Simulation summary

| Crystal | Symmetry | Case | Theory | Remark | Result |
|---|---|---|---|---|---|
| ordered ScSi1.5Ge0.5 | R-3m | - | HISS | - | D(E) averaged from about 0.2 eV below to about 0.2 eV above EF 0.576 states/eV per atom |
| ordered Si0.75Sn0.25 | I4/mmm | - | DFT-PBEsol | - | D(E) averaged from about 0.2 eV below to about 0.2 eV above EF 0.503 states/eV per atom; ⟨vF⟩ 13.44 10⁵ m/s; ħω_p (directional average) 13.83 eV; in-plane Drude plasma frequency 14.30 eV; free-carrier plasma energy in the c direction 12.86 eV; mean ρ0 × λ over crystal directions 4.241 10⁻¹⁶ Ω m² |
| Sn2SSeTe2 | P3m1 | +2% biaxial strain in the (0001) plane, other dimensions held | rVV10 | doubtful: it relaxed to a cell whose proportions differ from the given one's by over 8% | D(E) averaged from about 0.2 eV below to about 0.2 eV above EF 0.435 states/eV per atom; strain energy 6.951 meV atom⁻¹; mean in-plane stress (negative in compression) 1.908 GPa |
| Fe3PbSi2 | P-6m2 | - | DFT-HSE06 | - | D(E) averaged from about 0.2 eV below to about 0.2 eV above EF 0.326 states/eV per atom; degree of spin polarisation around EF 1.98 %; maximum spin magnetic moment on a single atom 2.922 μB |
| ZrCu2Pb2 | I4/mmm | on the lattice of ZrCu2Ge2 | OFR2 | - | D(E) averaged from about 0.2 eV below to about 0.2 eV above EF 0.346 states/eV per atom |
| anti-CdI2-type Ti2O | P-3m1 | -1% uniaxial strain along [1-100] | GFN1-xTB (tight binding) | - | D(E) averaged from about 0.2 eV below to about 0.2 eV above EF 2.300 states/eV per atom; ⟨vF⟩ 0.792 10⁵ m/s; strain energy 0.681 meV atom⁻¹; uniaxial tensile stress (negative in compression) -1.851 GPa |
| Mg2YAg3 | P4/mmm | - | optB88-vdW | - | D(E) averaged from about 0.2 eV below to about 0.2 eV above EF 0.538 states/eV per atom |
| Cu2Ti | Cmcm | - | DFT-r2SCAN | - | D(E) averaged from about 0.2 eV below to about 0.2 eV above EF 0.512 states/eV per atom |